Calculated properties

Within PBE0-D3(BJ)//ωB97X-D3(BJ), GeCl4 + SiCl2 → GeCl3SiCl3 (insertion, gas phase) is found to have a molar reaction enthalpy ΔrH at T = 298 K of -199.4 kJ mol⁻¹.

Within HSE06 on r2SCAN geometries, a Ga atom (bonded to 4 O; 3.66 Å from the defect) at interstitial H (charge +1; as a hydroxyl; nearest metals Ga at 2.4 Å, Zn at 2.8 Å, In at 2.8 Å, In at 3.4 Å and In at 3.5 Å) in amorphous mixed oxide of indium, gallium and zinc in the atomic proportions 2:3:1 (remark: such values missed their lab check; a learned potential made the glass) is found to have a ⁷¹Ga quadrupole coupling constant (C_Q) of 24.5 MHz.